Simulation summary

| formula | case | theory | remark | result |
|---|---|---|---|---|
| hydroxylated (101) surface of α-cristobalite SiO2 with 4.9 single silanol groups nm⁻² | etch step (*NH)2(*O)SiF + HF(g) + H2O(g) → (*NH)(*O)SiF2···*NH2 + H2O(g) (HF adding across the Si-N back bond, with H2O as the proton's relay; NH in place of two of the site's O neighbours), 1.63 nm^2 surface supercell | ωB97M-V//r2SCAN+rVV10 | not checked against measurements | co-adsorption energy of both molecules before reaction (negative if bound) -1.14 eV; reaction energy (from the separated reactants to the separated products) -0.31 eV; reaction energy (from the separated reactants to the separated products, at the best site found) -0.50 eV; reaction energy (from the separated reactants to the adsorbed products, before desorption) -0.86 eV |
| Ge(100)-(2×1), with one H on each dimer atom | etch step (*Ge)2(*GeH)GeH + H2O(g) + NH3(g) → (*Ge)2(*GeH)Ge(OH) + H2(g) + NH3(g) (H2O replacing H, with NH3 as the proton's relay), 1.28 nm² cell | rev-vdW-DF2//r2SCAN+rVV10 | not checked against measurements | co-adsorption energy of both molecules before reaction (negative if bound) -0.65 eV; reaction energy (from the separated reactants to the separated products) -0.05 eV; reaction energy (from the separated reactants to the adsorbed products, before desorption) -0.48 eV; desorption energy of both gaseous products 0.43 eV |
| β-Si3N4(0001) surface with 6.0 NH2/nm² and 6.0 NH/nm² | reaction N-AlMe2* + NH3 + NH3 → N-AlMe(NH2)* + CH4 + NH3 (co-reactant's ligand exchange; following N-H* + AlMe3 → N-AlMe2* + CH4; the grafted Al is bonded to one N and two NH2 of the surface), periodic surface cell, 1.50 nm² | r2SCAN+rVV10 | not checked against measurements | co-adsorption energy of both molecules before reaction (negative if bound) -0.76 eV; reaction energy (from the separated reactants to the separated products, at the best site found) -1.29 eV |
| Si(100)-(2×1):H with one H on each dimer atom | etch step (*Si)2(*SiH)SiH + H2O(g) + H2O(g) → (*Si)2(*SiH)Si(OH) + H2(g) + H2O(g) (H2O replacing H, with a second H2O as the proton's relay), 1.18 nm^2 surface supercell | RPBE//r2SCAN+rVV10 | not checked against measurements | co-adsorption energy of both molecules before reaction (negative if bound) 0.13 eV; reaction energy (from the separated reactants to the separated products) -0.39 eV; reaction energy (from the separated reactants to the adsorbed products, before desorption) -0.33 eV; desorption energy of both gaseous products -0.06 eV |